Simulation summary

- cubic Mn$_{3}$ZnLi$_{2}$O$_{8}$ in #198: r2SCAN magnetic moment 0.64 μB/atom [experiment: LiZn0.5Mn1.5O4 (alloy, spinel): saturation moment per atom 0.606 μB (4.2 K)]
- TcPd6Au in C2/m: PBEsol magnetic moment 0.00 μB/atom
- monoclinic Ga$_{3}$Mo$_{3}$Ge$_{2}$As in #5: r2SCAN+rVV10 magnetic moment 0.00 μB/atom
- cubic MgCs$_{6}$Ge$_{8}$ in #205: r2SCAN magnetic moment 0.00 μB/atom
- rhombohedral ScTlO$_{3}$ in #148: HSE06 magnetic moment 0.00 μB/atom
- NaLi2TaO4 in C2/c: r2SCAN magnetic moment 0.00 μB/atom
- hexagonal WSi2 in P6222: HSE06 magnetic moment 0.00 μB/atom
- rhombohedral In$_{3}$Se in #166: r2SCAN+rVV10 magnetic moment 0.00 μB/atom